trigonal TaWTi<sub>2</sub>C<sub>4</sub> (space group P3m1)
functional: BLYP
density of states within about 0.2 eV of the Fermi level: 0.548 states/eV per atom

rhombohedral InSb<sub>3</sub>SeTe<sub>5</sub> (space group R3m)
functional: LDA
density of states within about 0.2 eV of the Fermi level: 0.056 states/eV per atom

cubic Zr<sub>3</sub>Ga (space group Pm-3n), on the lattice of Ti3Ga
functional: SG4
density of states within about 0.2 eV of the Fermi level: 0.931 states/eV per atom

monoclinic HfZr<sub>2</sub>N (space group C2)
functional: HSE06
density of states within about 0.2 eV of the Fermi level: 0.232 states/eV per atom

Heusler FeCo2Ge (space group Fm-3m), +2.4% uniaxial strain along [110], other dimensions held
functional: LAK
density of states within about 0.2 eV of the Fermi level: 0.150 states/eV per atom
spin polarisation near the Fermi level: 98.17 %
largest spin moment on one atom: 3.143 μB

tetragonal TaMo<sub>5</sub>Rh<sub>2</sub> (space group P-4m2), on the lattice of TaV5Rh2
functional: HSE06
density of states within about 0.2 eV of the Fermi level: 0.829 states/eV per atom

orthorhombic LaPd<sub>4</sub>Pt (space group Cmmm)
functional: LDA
density of states within about 0.2 eV of the Fermi level: 0.750 states/eV per atom

tetragonal ScZr<sub>3</sub>Al<sub>2</sub> (space group P-4m2), on the lattice of ScZr3Sn2
functional: MS0
density of states within about 0.2 eV of the Fermi level: 0.757 states/eV per atom

orthorhombic WPt (space group Pmma), on the lattice of TaPt
functional: r2SCAN+SOC
density of states within about 0.2 eV of the Fermi level: 0.645 states/eV per atom
mean Fermi velocity: 3.827 10⁵ m/s

tetragonal NbPt (space group P4/mmm)
functional: HISS
density of states within about 0.2 eV of the Fermi level: 0.352 states/eV per atom
mean Fermi velocity: 8.905 10⁵ m/s
shear modulus (Hill average): 146.0 GPa
Young's modulus (Hill average): 370.4 GPa
elastic constant C11: 543.0 GPa
elastic constant C12: 90.62 GPa

rhombohedral Ni<sub>2</sub>Ru<sub>3</sub> (space group R-3m)
functional: TM
density of states within about 0.2 eV of the Fermi level: 1.452 states/eV per atom

hexagonal Ti<sub>2</sub>ZnN (space group P6<sub>3</sub>/mmc), +2% biaxial strain in the (0001) plane, other dimensions held
functional: TM
density of states within about 0.2 eV of the Fermi level: 0.486 states/eV per atom
energy relative to the unstrained cell: 11.28 meV/atom
mean in-plane stress, positive in tension: 7.239 GPa

BaPt4Cd (space group F-43m)
functional: SCAN+rVV10
density of states within about 0.2 eV of the Fermi level: 0.705 states/eV per atom

cubic Nb<sub>3</sub>Rh (space group Pm-3n), +0.5% uniaxial strain along [110]
functional: PBEsol
density of states within about 0.2 eV of the Fermi level: 0.789 states/eV per atom
energy relative to the unstrained cell: 0.270 meV/atom
uniaxial stress, positive in tension: 1.045 GPa

rhombohedral Zn<sub>2</sub>NH (space group R-3m)
functional: vdW-DF3-opt1
density of states within about 0.2 eV of the Fermi level: 0.177 states/eV per atom
mean Fermi velocity: 3.815 10⁵ m/s

tetragonal Nb<sub>4</sub>WMo<sub>3</sub> (space group P4/mmm)
functional: r²SCAN
density of states within about 0.2 eV of the Fermi level: 0.619 states/eV per atom

hexagonal Ni<sub>2</sub>Al<sub>3</sub> (space group P6<sub>3</sub>/mmc), on the lattice of Ni2Si3
functional: PBEsol
density of states within about 0.2 eV of the Fermi level: 0.491 states/eV per atom

TaV2C2 (space group R-3m)
functional: TM
density of states within about 0.2 eV of the Fermi level: 0.522 states/eV per atom

RhCu2Zn4 (space group I4/mmm)
functional: LDA
density of states within about 0.2 eV of the Fermi level: 0.341 states/eV per atom

tetragonal AgPtPd<sub>2</sub> (space group P4/mmm), on the lattice of MgPtPd2
functional: SCAN
remark: doubtful
density of states within about 0.2 eV of the Fermi level: 0.983 states/eV per atom
mean Fermi velocity: 3.488 10⁵ m/s

InTe (space group Fm-3m), +2.4% biaxial strain in the (111) plane, other dimensions held
functional: WC
density of states within about 0.2 eV of the Fermi level: 0.528 states/eV per atom
mean Fermi velocity: 8.929 10⁵ m/s

beta-LiAl (space group Fd-3m)
functional: HSE06
remark: doubtful: the k-mesh, or the interpolation on it, may be too coarse
density of states within about 0.2 eV of the Fermi level: 0.123 states/eV per atom

orthorhombic LaNiO<sub>3</sub> (space group Imma), +1.5% shear strain between [010] and [001]
functional: HSE06
density of states within about 0.2 eV of the Fermi level: 0.176 states/eV per atom
energy relative to the unstrained cell: 0.744 meV/atom
shear stress: 1.435 GPa

L12 Ni<sub>3</sub>Sn (space group Pm-3m)
functional: PBEsol+SOC
density of states within about 0.2 eV of the Fermi level: 0.700 states/eV per atom

rhombohedral WCu<sub>5</sub> (space group R32)
functional: HSE06
density of states within about 0.2 eV of the Fermi level: 0.321 states/eV per atom
spin polarisation near the Fermi level: -2.34 %
shear modulus (Hill average): 48.68 GPa
Young's modulus (Hill average): 131.9 GPa
elastic constant C11: 247.7 GPa
elastic constant C12: 134.2 GPa

tetragonal TiPdAl<sub>5</sub> (space group P4/mmm)
functional: PBEsol
density of states within about 0.2 eV of the Fermi level: 0.498 states/eV per atom
shear modulus (Hill average): 56.41 GPa
Young's modulus (Hill average): 145.5 GPa
elastic constant C11: 204.6 GPa
elastic constant C12: 47.09 GPa
elastic constant C13: 87.19 GPa

Ti2Bi (space group I4/mmm), +3% biaxial strain in the (100) plane
functional: HSE06
density of states within about 0.2 eV of the Fermi level: 0.582 states/eV per atom
energy relative to the unstrained cell: 11.60 meV/atom
mean in-plane stress, positive in tension: 3.847 GPa

ZrCuAg2 (space group I4/mmm)
functional: MS2
density of states within about 0.2 eV of the Fermi level: 0.619 states/eV per atom
mean Fermi velocity: 3.864 10⁵ m/s

monoclinic Ca<sub>2</sub>AuZn<sub>3</sub> (space group Cm)
functional: PBEsol
density of states within about 0.2 eV of the Fermi level: 0.579 states/eV per atom
shear modulus (Hill average): 21.80 GPa
Young's modulus (Hill average): 58.23 GPa
Drude plasma energy (mean over directions): 4.389 eV
resistivity times mean free path, ρλ (mean over directions): 14.00 10⁻¹⁶ Ω m²
Poisson's ratio (Hill average): 0.335

Au5In (space group P-62m)
functional: TM
density of states within about 0.2 eV of the Fermi level: 0.302 states/eV per atom

trigonal SnVS<sub>3</sub>Se (space group P3m1), on the lattice of SnTaS3Se
functional: r2SCAN+rVV10
density of states within about 0.2 eV of the Fermi level: 0.488 states/eV per atom
spin polarisation near the Fermi level: 79.71 %
largest spin moment on one atom: 1.329 μB

tetragonal MgAuZn<sub>2</sub> (space group I4/mmm)
functional: HSE06
density of states within about 0.2 eV of the Fermi level: 0.175 states/eV per atom
mean Fermi velocity: 12.30 10⁵ m/s
shear modulus (Hill average): 34.88 GPa
Young's modulus (Hill average): 92.17 GPa
elastic constant C11: 126.7 GPa
elastic constant C12: 59.80 GPa